## V2CoNiIr2Al2 in P-4m2, 193Ir Mössbauer parameters
r²SCAN results
mean isomer shift against Ir metal: 1.28 mm/s

## SnSbF5 in Pbcm
r2SCAN+rVV10 results
elastic constant (C11): 35.9 GPa
elastic constant (C12): 15.3 GPa
elastic constant (C13): 19.7 GPa
elastic constant (C22): 43.9 GPa
elastic constant (C23): 18.3 GPa
elastic constant (C33): 59.6 GPa

## Zr2MoCo in P4/mmm
r²SCAN results
bulk modulus: 140 GPa

## K2ScTe3O12 in R-3m
r²SCAN results
plasma frequency: 1.07 eV
rms Fermi velocity: 1.47 ×10⁵ m/s
resistivity times mean free path: 66.0 ×10⁻¹⁶ Ω m²
lowest plasma frequency: 0.75 eV
highest plasma frequency: 1.51 eV
resistivity times mean free path along best axis: 35.6 ×10⁻¹⁶ Ω m²

## FePtCu in P21/m
r²SCAN results
mean Bader charge (Fe): 0.70 e
mean Bader charge (Pt): -0.83 e
mean Bader charge (Cu): 0.13 e

## Y2ScSbO7 in Imma
r²SCAN results
mean Bader charge (Y): 2.28 e
mean Bader charge (Sc): 2.13 e
mean Bader charge (Sb): 3.09 e
mean Bader charge (O): -1.40 e

## BiSb11 in Cm
r2SCAN+rVV10 results
remark: metallic, and in good metals electrons carry most of the heat
bulk over shear modulus: 1.55
longitudinal sound speed: 3.21 km/s
transverse sound speed: 1.89 km/s
mean sound speed: 2.10 km/s
Debye temperature: 199 K
minimum lattice thermal conductivity: 0.39 W/(m K)

## Fr2NaTmCl6 in Fm-3m
r2SCAN+rVV10 results
remark: 4f levels left out
calculated band gap: 5.90 eV

## CuZnPdO4 in Imma
r2SCAN+U results
quadrupole coupling size (Zn): 3.42 MHz
highest NQR line (Zn): 1.03 MHz

## In15SnO24 in R-3
r²SCAN results
states at Fermi level with spin-orbit coupling: 0.03 per eV per atom

## CaMg6Ag6 in Immm
r²SCAN results
interband ε2 (3 eV): 3.7
interband ε2 (5 eV): 3.1

## ordered Sr0.5Ca0.5Pd5 in Pmmm
r²SCAN results
volume: 18.2 Å³ per atom

## α-iodic acid
r2SCAN+rVV10 shifted to the HSE06 gap results
refractive index at long wavelengths: 2.06
electronic permittivity: 4.26
refractive index at 589 nm: 2.13
birefringence at long wavelengths: 0.096
birefringence at 589 nm: 0.104
Abbe number: 24
expt.: refractive index 1.986 (α, at 633 nm), size of the birefringence 0.1371 (α, single crystal, at 1064 nm)

## Cs2RbGaF6 in Fm-3m
r²SCAN results
electron density of states mass: 0.46 m_e
effective density of conduction states at 300 K: 7.8e+18 per cm³
distance to the next conduction band: 1.42 eV
hole mass: 27 m_e
hole density of states mass: 44 m_e
effective density of valence states at 300 K: 7.4e+21 per cm³

## Cs2TiI5 in I4mm
r2SCAN+U+rVV10 results
calculated band gap: 1.77 eV

## Li2AgRhBr6 in R3
r²SCAN results
volume: 23.9 Å³ per atom